Simulation summary

formula  symmetry  system  functional  remark  E_form [eV per atom]
Ga4ScHf  No. 47  1 + 1 superlattice  LDA  doubtful: it includes the strain energy of another functional's geometry  -0.5
Nb5Ta  No. 164  -  RPA@r2SCAN  -  0.0